According to vdW-DF3-opt1, Na₄Cd₄P₂BiSb in Pm (remark: doubtful: it includes the strain energy of another functional's geometry) has a ΔH_mix relative to Na₂Cd₂PSb (R3m) and Na₂Cd₂PBi (R3m) of 0.764 meV atom⁻¹.